[r2SCAN+rVV10 with HSE06 band edges] tetragonal Pt2Si(112) contact to tetragonal CaHBr(001) (remark: this method failed a lab check: a barrier's change between two metals on one substrate): electron Schottky barrier = 2.44 eV, hole Schottky barrier = 2.71 eV
[r2SCAN with HSE06 band edges] InAlAs2(001) with a NbC overlayer (remark: this method failed a lab check: a barrier's change between two contacts on one III–V crystal; this method failed a lab check: a barrier's change between two nitrides or other such compounds on Si or Ge): electron Schottky barrier = 0.66 eV, hole Schottky barrier = 0.70 eV
[r2SCAN] Ga substituting for Si at the ZrSi2(010)/Si(001) interface, 1.69×10¹⁴ atoms/cm² (remark: a lone dopant may differ; an idealized interface; this method failed its lab check): Schottky barrier height for electrons, φBn = 0.28 eV, hole Schottky barrier height = 0.50 eV
[r2SCAN+rVV10 with HSE06 band edges] monolayer SnSe2 on Pd(111) (remark: this method failed a lab check: a barrier's change between two contacts, against spectra): electron Schottky barrier = 0.179 eV, hole Schottky barrier = 1.256 eV
[HSE06] P in place of Si at the interface of TiSi(111) on Si(001), 1.12×10¹⁴ per cm² (remark: an idealized interface; the same calculation in r2SCAN failed its lab check): Schottky barrier height for electrons, φBn = 0.50 eV, hole Schottky barrier height = 0.65 eV
[r2SCAN with HSE06 band edges] BaSi6 on 4H-SiC(0001) (remark: this method failed its lab check): electron Schottky barrier = 1.32 eV, hole Schottky barrier = 1.81 eV
[r2SCAN+rVV10 with HSE06 band edges] hexagonal Ta5N6(10-10) contact to tetragonal Cu2ZnGeS4(001) (remark: this method failed a lab check: a barrier's change between two metals on one substrate): electron Schottky barrier = 0.75 eV, hole Schottky barrier = 0.91 eV
[r2SCAN+rVV10 with HSE06 band edges] hexagonal Tc(10-10) contact to trigonal Ag2BaS2(10-11) (remark: this method failed a lab check: a barrier's change between two metals on one substrate): electron Schottky barrier = -0.14 eV, hole Schottky barrier = 2.13 eV
[r2SCAN with HSE06 band edges] GaAs(100) with a Ni4B3 overlayer (remark: this method failed its lab check): electron Schottky barrier = 0.62 eV, hole Schottky barrier = 0.61 eV
[r2SCAN+rVV10 with HSE06 band edges] cubic ZrW2(111) contact to cubic ZrO2(111) (remark: this method failed a lab check: a barrier's change between two metals on one substrate): electron Schottky barrier = 1.00 eV, hole Schottky barrier = 4.00 eV
[r2SCAN with HSE06 band edges] AlSb(110) with a NbCrN overlayer (remark: this method failed its lab check): electron Schottky barrier = 0.59 eV, hole Schottky barrier = 0.98 eV
[r2SCAN+rVV10 with HSE06 band edges] cubic ErMg(100) contact to cubic Cu3NbSe4(100) (remark: this method failed a lab check: a barrier's change between two metals on one substrate; 4f levels left out): electron Schottky barrier = 0.89 eV, hole Schottky barrier = 1.26 eV